DFT results

[r2SCAN] In2Pd8Y in C2/m: formation energy from the elements = -0.59 eV/atom
[HSE06] Bi2CoHf2Ir in Pm: calculated smallest direct gap = 0.85 eV, calculated fundamental gap including spin–orbit effects = 0.77 eV, calculated minimum vertical band gap in the presence of SOC = 0.77 eV